| crystal | case | theory | remark | result |
|---|---|---|---|---|
| borosilicate glass with four B to 15 Si (modelled as Si30B8O72) | one triplet O2 molecule, at one cell's bottleneck, in a ring of 6 Si, 2 B and 8 O atoms, centred 2.05 Å from the nearest atom of the undisturbed glass, closest contact O to O 2.43 Å | r2SCAN+rVV10 | the glass is a bond-switching model; the search can miss sites where the gas takes an electron or reacts | length of the hop over the barrier 4.9 Å; largest net move of an atom of the glass in the hop over the barrier 0.4 Å; barrier of that single hop from its shallower side (at coarser settings) 0.25 eV; barrier of that single hop from its deeper side (at coarser settings) 0.99 eV |
| amorphous TiSi2O6 | one H2O molecule, at one cell's bottleneck, in a ring of 1 Ti, 5 Si and 6 O atoms, centred 1.7 Å from the nearest atom of the undisturbed glass, closest contact H to O 1.68 Å | r2SCAN+rVV10 | a learned potential made the glass | length of the hop over the barrier 4.7 Å; largest net move of an atom of the glass in the hop over the barrier 0.6 Å; barrier of that single hop from its shallower side (at coarser settings) 0.80 eV; barrier of that single hop from its deeper side (at coarser settings) 1.20 eV |
| amorphous ZnSnO3 | one Ne atom, at one cell's bottleneck, centred 1.04 Å from the nearest atom of the undisturbed glass, closest contact Ne to Zn 2.11 Å | r2SCAN+rVV10 | a learned potential made the glass; bonds of the glass change; the gas only turns or shifts at the saddle | length of the hop over the barrier 0.7 Å; largest net move of an atom of the glass in the hop over the barrier 1.1 Å |
| a-GeSe2 | one HCl molecule, in the limiting constriction of one cell, whose centre lies 1.69 Å from the nearest atom of the undistorted network, shortest contact 2.20 Å for H···Se | r2SCAN+rVV10 | a learned potential made the glass; the gas only turns or shifts at the saddle; the barrier is only a lower bound for its path; a lower path may be missing; the top is approximate, as no saddle converged | length of the hop over the barrier 0.5 Å; largest net move of an atom of the glass in the hop over the barrier 1.9 Å; barrier of that single hop from its shallower side (at coarser settings) 0.00 eV; barrier of that single hop from its deeper side (at coarser settings) 0.62 eV |
| amorphous SnO2 | one Kr atom, at one cell's bottleneck, in a ring of 5 Sn and 5 O atoms, centred 1.56 Å from the nearest atom of the undisturbed glass, closest contact Kr to O 2.45 Å | r2SCAN+rVV10 | a learned potential made the glass; bonds of the glass change; a lower path may be missing | length of the hop over the barrier 3.0 Å; largest net move of an atom of the glass in the hop over the barrier 1.4 Å; barrier of that single hop from its shallower side (at coarser settings) 0.29 eV; barrier of that single hop from its deeper side (at coarser settings) 1.49 eV |
| a-In2O3 | one H2 molecule, at one cell's bottleneck, in a ring of 3 In and 3 O atoms, centred 1.81 Å from the nearest atom of the undisturbed glass, closest contact H to O 1.71 Å | r2SCAN+rVV10 | a learned potential made the glass; for the intact gas, which may also react with the glass; the barrier is only a lower bound for its path | length of the hop over the barrier 2.8 Å; largest net move of an atom of the glass in the hop over the barrier 0.4 Å; barrier of that single hop from its shallower side (at coarser settings) 0.01 eV; barrier of that single hop from its deeper side (at coarser settings) 1.78 eV |
| a-La2Si2O7 | one Ne atom, at one cell's bottleneck, in a ring of 4 La and 4 O atoms, centred 1.61 Å from the nearest atom of the undisturbed glass, closest contact Ne to O 2.23 Å | r2SCAN+rVV10 | a learned potential made the glass; bonds of the glass change | length of the hop over the barrier 5.0 Å; largest net move of an atom of the glass in the hop over the barrier 0.3 Å; barrier of that single hop from its shallower side (at coarser settings) 0.98 eV; barrier of that single hop from its deeper side (at coarser settings) 1.06 eV |